DFT results

With HSE06, we obtain for Ag3 C6 Cd1 K1 N6 (space group P312) ((0001) biaxial strain, ε = +0.5%) a theoretical band-gap energy of 3.5 eV.

Calculations on monoclinic benzene (C6H6) (space group P21/c) (at 0.5 GPa) with rVV10 yield a theoretical band-gap energy of 4.0 eV.